Simulation summary

harmonic transition-state theory on RPBE//rev-vdW-DF2 predicts that the reaction Ti(N(CH3)2)(NH3)(Cp)* → Ti(N(CH3)2)(Cp)* + NH3* on N/Ti-terminated TiN(100) has a log10 k_fwd (s⁻¹) at 200 °C of 13.0, a log10 k_fwd (s⁻¹) at 300 °C of 13.0, a log10 k_fwd (s⁻¹) at 400 °C of 13.0 and a log10 of the reverse rate constant in s⁻¹ at 300 °C, per site at unit coverages of 7.2.
ωB97M-V//ωB97X-D3(BJ) gives the gas-phase dissociative ionization e⁻ + Zr(NHMe)(NMe2)3 → Zr(NHMe)(NMe2)2⁺ + NMe2 + 2 e⁻ (remark: not checked against measurements) a thermochemical threshold E_th(0 K) of 8.99 eV.
rev-vdW-DF2 predicts that inward hopping of O at the Si termination of PtSi(011) (b < a < c, 1.3 × 10¹⁴ cm⁻² O, initial state the most stable surface site, final state the most stable site up to 2.37 Å deep) (remark: not checked against measurements; metastable, as a structure with a displaced host atom lies lower; the saddle leads to a state with a displaced host atom) has a ZPE-uncorrected overall barrier of 2.61 eV, a ZPE correction to E_a of 0 eV and an attempt frequency ν_0 (T = 300 °C) of 1.4e+12 s⁻¹.
RPBE-D3//r²SCAN+rVV10 gives Hf(NMe2)4 adsorbed on AlN(10-10), with one OH on each top Al and one H on each top N (coverage 1.08 per nm², reacted: split into HfC6H18N3 (on O) and C2H7N (with H from the surface, unbound), 1 Hf-N bond opened) (remark: not checked against measurements; the surface is metastable, as it has a lower form; other products may be lower) an adsorption energy with surface reaction, referenced to the gas-phase molecule (exothermic negative) of -2.22 eV.